Computed values

With Boltzmann equation in PET-MAD, on a structure that the potential relaxed and DFT didn't, with Ag's mass set to 63.5, we obtain for the silver copper titanium sulfide AgCu3TiS4 (P-43m) (temperature: 300, mass of: Ag, mass: 63.5) an off-diagonal share of the phonon thermal conductivity at room temperature (BTE, machine-learned force field, mass of one atomic species changed) of 12 %, a four-phonon scattering fraction for heat-carrying phonons at room temperature (BTE, MLIP, one element's mass changed) of 20 %, a Λ50 at room temperature (phonon BTE, MLIP, mass of one element changed) of 22.3 nm, an a-axis phonon thermal conductivity κph at room temperature (Boltzmann transport, machine-learned force field, one element's mass artificially changed) of 1.29 W/(m·K), a MLIP-based phonon thermal conductivity in the b direction at room temperature from Boltzmann transport theory with one element's mass artificially altered of 1.29 W/(m·K) and a lattice thermal conductivity along the c axis at room temperature (BTE, machine-learning potential) with the atomic mass of one element changed of 1.29 W/(m·K).